Computed values

Task: estimate the DFT-r2SCAN result for a neutral H interstitial in Y2Sc4Ge3O2 (I4/mmm) (33-atom cell).
Answer: greatest distance moved by any host atom 0.151 Å

Q: What does DFT-r2SCAN give for the neutral Zn self-interstitial in La₂Pd₃Zn₆ (P31m, no. 157) (33-atom supercell)?
A: The greatest distance moved by any host atom is 0.409 Å.

Q: What does DFT-r2SCAN give for the neutral Zn self-interstitial in Mg₃Y₃AgCuZn (P6̄, no. 174) (27-atom supercell)?
A: The greatest distance moved by any host atom is 2.424 Å.

Task: estimate the DFT-r2SCAN result for the neutral Si self-interstitial in ordered Ge₁.₅Si₁.₅N₄ (P6̄, no. 174) (28-atom supercell).
Answer: greatest distance moved by any host atom 2.797 Å

Q: What does DFT-r2SCAN give for neutral interstitial C in Mo₅Cr₃N₈ (Pmm2, no. 25) (32-atom supercell)?
A: The greatest distance moved by any host atom is 0.902 Å.

Q: What does DFT-r2SCAN give for neutral interstitial H in LaAgOSe (P4/nmm, no. 129) (32-atom supercell)?
A: The greatest distance moved by any host atom is 0.372 Å.

Q: What does DFT-r2SCAN give for the neutral C self-interstitial in Si₆CGe₅ (Pm, no. 6) (24-atom supercell)?
A: The greatest distance moved by any host atom is 0.665 Å.

Q: What does DFT-PBEsol give for neutral interstitial H in Mn₂FeGa (P4/mmm, no. 123) (32-atom supercell)?
A: The greatest distance moved by any host atom is 0.137 Å.

Q: What does DFT-r2SCAN give for the neutral In self-interstitial in MgIn₈Bi₆ (R3̄, no. 148) (30-atom supercell)?
A: The greatest distance moved by any host atom is 0.898 Å.

Q: What does DFT-r2SCAN give for neutral interstitial H in Sc₆In₂N (Fm3̄m, no. 225) (36-atom supercell)?
A: The greatest distance moved by any host atom is 0.009 Å.

Task: estimate the DFT-r2SCAN result for a neutral Cu vacancy in Ag4CuIn3 (P3m1) (32-atom cell) (remark: doubtful: the cells may differ in a second way, such as a distortion that only some of them made, so their differences needn't come from the stated change).
Answer: greatest distance moved by any host atom 0.412 Å

Q: What does DFT-r2SCAN give for the neutral Ti self-interstitial in Ba₂TiNbO₆ (Fm3̄m, no. 225) (40-atom supercell)?
A: The greatest distance moved by any host atom is 0.413 Å.

Q: What does DFT-r2SCAN give for the neutral Si self-interstitial in La₂AgSi (P2₁/m, no. 11) (32-atom supercell)?
A: The greatest distance moved by any host atom is 2.571 Å.

Q: What does DFT-r2SCAN give for the neutral Ir self-interstitial in ordered LaIr₂Sn₁.₅Ge₀.₅ (P4̄m2, no. 115) (30-atom supercell)?
A: The greatest distance moved by any host atom is 1.293 Å.

Q: What does DFT-r2SCAN give for neutral interstitial H in Hf₆PdIn₂ (P6̄2m, no. 189) (27-atom supercell)?
A: The greatest distance moved by any host atom is 0.043 Å.

Q: What does r2SCAN+rVV10 give for neutral interstitial F in W₃SnS₇Se (P3m1, no. 156) (36-atom supercell)?
A: The greatest distance moved by any host atom is 0.138 Å.

Q: What does r2SCAN+D3(BJ) give for a neutral Al interstitial in InAlS3 (C2/m) (30-atom cell)?
A: The greatest distance moved by any host atom is 1.090 Å.

Task: estimate the DFT-r2SCAN result for neutral interstitial Cu in Sn₂Ge₅Si₅ (P4̄m2, no. 115) (48-atom supercell).
Answer: greatest distance moved by any host atom 0.041 Å

Task: estimate the DFT-r2SCAN result for the neutral Ga self-interstitial in Ga₅N₄P (R3m, no. 160) (30-atom supercell).
Answer: greatest distance moved by any host atom 1.537 Å

Q: What does DFT-r2SCAN give for neutral interstitial H in Ta₂RuCoSi₂ (R3̄m, no. 166) (24-atom supercell)?
A: The greatest distance moved by any host atom is 0.141 Å.

Task: estimate the DFT-r2SCAN result for the neutral K self-interstitial in KCu₃Se₂ (C2/m, no. 12) (36-atom supercell).
Answer: greatest distance moved by any host atom 0.647 Å

Q: What does DFT-r2SCAN give for the neutral Ca self-interstitial in CaZnAsH (R3̄m, no. 166) (56-atom supercell)?
A: The greatest distance moved by any host atom is 0.329 Å.

Q: What does DFT-r2SCAN give for neutral interstitial O in MnCoNi₆ (C2/m, no. 12) (32-atom supercell)?
A: The greatest distance moved by any host atom is 0.156 Å.

Q: What does DFT-HSE06 give for a neutral O vacancy (site 5 of 6) in SrBiNO5 (P1) (32-atom cell)?
A: The greatest distance moved by any host atom is 0.233 Å.

Task: estimate the DFT-r2SCAN result for the neutral Hf self-interstitial in Tl₂PbHfS₄ (C2/c, no. 15) (32-atom supercell).
Answer: greatest distance moved by any host atom 0.707 Å

Task: estimate the DFT-r2SCAN result for neutral interstitial H in LaPdAgSn₂ (P4/nmm, no. 129) (30-atom supercell).
Answer: greatest distance moved by any host atom 0.188 Å

Q: What does DFT-r2SCAN give for the neutral P self-interstitial in Ba₃Cu₄P₄ (P3̄m1, no. 164) (33-atom supercell)?
A: The greatest distance moved by any host atom is 1.577 Å.

Q: What does rVV10 give for a neutral C interstitial in CuN3C3H4Cl (P-1) (24-atom cell)?
A: The greatest distance moved by any host atom is 1.392 Å.

Task: estimate the DFT-PBEsol result for the neutral F self-interstitial in Ag₃VF₈ (C222, no. 21) (36-atom supercell).
Answer: greatest distance moved by any host atom 2.012 Å

Task: estimate the DFT-PBEsol result for the neutral Mg self-interstitial in MgPb₃S₄ (C2/m, no. 12) (48-atom supercell).
Answer: greatest distance moved by any host atom 0.526 Å

Q: What does DFT-r2SCAN give for a neutral C interstitial in Si3CGe2 (Imm2) (30-atom cell)?
A: The greatest distance moved by any host atom is 0.682 Å.

Task: estimate the DFT-PBEsol result for neutral interstitial B in Pt₇Ni (Fm3̄m, no. 225) (32-atom supercell).
Answer: greatest distance moved by any host atom 0.131 Å